Simulation summary

Task: estimate the r2SCAN result for an O atom (bonded to 1 In and 2 Ga; 3.48 Å from the defect) at interstitial H (charge +1; as a hydroxyl; nearest metals In at 2.7 Å, Zn at 2.8 Å, In at 2.8 Å, In at 3.1 Å and In at 3.1 Å) in non-crystalline InGaZnO4 formed by cooling at 270 kelvin per picosecond (remark: not checked against measurements; a learned potential made the glass; includes a lasting rearrangement of the glass; without the cell's charged background, about 0.2 eV higher per unit of positive charge; with the core hole its sign may differ).
Answer: initial-state O 1s core-level shift (CLS) from the mean O binding energy in the defect-free film 0.50 eV and initial-state contribution to the O 1s binding energy shift, referenced to the same atom with no defect present 0.07 eV